Computed values

compound, case, theory, remark, result
non-crystalline In-Zn oxide of metal composition In:Zn = 1:1, "Zn atom (bonded to 4 O; 3.30 Å from the defect) at an O vacancy (charge +2; the missing O was bonded to 3 In; nearest metals In at 1.9 Å, In at 2.1 Å, In at 2.6 Å, Zn at 2.9 Å and Zn at 3.3 Å)", HSE06 on r2SCAN geometries, "such values missed their lab check; a learned potential made the glass; the sign means little, as η is near 1", zinc-67 quadrupolar coupling C_Q 15.7 MHz
amorphous In-Ga-Zn-O (In:Ga:Zn = 1:3:6), "Zn atom (bonded to 4 O; 2.05 Å from the defect) at an O vacancy holding one H (charge -1; as H on metal; the missing O was bonded to 2 Ga and 2 Zn; nearest metals Ga at 1.3 Å, Zn at 1.8 Å, Zn at 2.0 Å, Zn at 3.1 Å and Ga at 3.6 Å)", r²SCAN, "such values missed their lab check; a learned potential made the glass; metals trap two of the electrons, and in HSE06 such forms are almost never as stable as charge +1; includes a lasting rearrangement of the glass; the sign means little, as η is near 1", zinc-67 quadrupolar coupling C_Q 19.5 MHz; quadrupolar asymmetry 0.93
amorphous In-Ga-Zn-O (In:Ga:Zn = 1:1:2), "Zn atom (bonded to 4 O; 3.93 Å from the defect) at interstitial H (charge -1; as a hydroxyl; nearest metals Ga at 2.3 Å, Zn at 2.4 Å, Zn at 2.5 Å, Zn at 2.5 Å and In at 3.1 Å)", r²SCAN, "such values missed their lab check; a learned potential made the glass; it may ionize in a larger cell; metals trap two of the electrons, and in HSE06 such forms are almost never as stable as charge +1", zinc-67 quadrupolar coupling C_Q 21.8 MHz; quadrupolar asymmetry 0.19
underdense amorphous InGaZnO4 of density 4.75 g/cm³, "Zn atom (bonded to 4 O; to 5 O without the defect; 2.50 Å from the defect) at an O vacancy (charge 0; the missing O was bonded to 1 In, 2 Ga and 1 Zn; nearest metals Ga at 1.6 Å, In at 2.1 Å, Ga at 2.2 Å, Zn at 2.5 Å and Ga at 2.9 Å)", HSE06 on r2SCAN geometries, such values missed their lab check; a learned potential made the glass, zinc-67 quadrupolar coupling C_Q -24.5 MHz
amorphous In-Ga-Zn-O (In:Ga:Zn = 1:3:2), "Zn atom (bonded to 4 O; 2.58 Å from the defect) at an O vacancy holding one H (charge +1; as H on metal; the missing O was bonded to 1 In, 1 Ga and 2 Zn; nearest metals Ga at 1.8 Å, Zn at 1.9 Å, In at 2.4 Å, Zn at 2.6 Å and Ga at 3.6 Å)", LAK on r2SCAN geometries, such values missed their lab check; a learned potential made the glass, zinc-67 quadrupolar coupling C_Q 26.5 MHz
amorphous In-Ga-Zn oxide (In:Ga:Zn = 2:1:2), "Zn atom (neighbours O at 2.02, 2.03 and 2.06 Å; H at 1.63 Å; nearest metal Zn at 2.97 Å; 1.63 Å from the defect) at interstitial H (charge -1; as H on metal; nearest metals Zn at 1.6 Å, Ga at 1.8 Å, In at 3.0 Å, Zn at 3.5 Å and In at 3.5 Å)", HSE06 on r2SCAN geometries, such values missed their lab check; a learned potential made the glass; usually not the lowest form at this charge; includes a lasting rearrangement of the glass, zinc-67 quadrupolar coupling C_Q 15.4 MHz; quadrupolar asymmetry 0.64
amorphous In-Ga-Zn-O (In:Ga:Zn = 4:2:3), "Zn atom (bonded to 4 O at 1.92 to 2.02 Å), defect-free, quenched sample 4", LAK on r2SCAN geometries, such values missed their lab check; a learned potential made the glass, zinc-67 quadrupolar coupling C_Q 36.0 MHz
amorphous In-Ga-Zn-O (In:Ga:Zn = 3:1:2), "Zn atom (bonded to 5 O; to 3 O without the defect; 2.31 Å from the defect) at interstitial H (charge +1; as a hydroxyl; nearest metals Zn at 2.3 Å, Zn at 2.3 Å, In at 2.6 Å, In at 2.9 Å and In at 3.0 Å)", r²SCAN, such values missed their lab check; a learned potential made the glass, zinc-67 quadrupolar coupling C_Q 31.1 MHz; quadrupolar asymmetry 0.89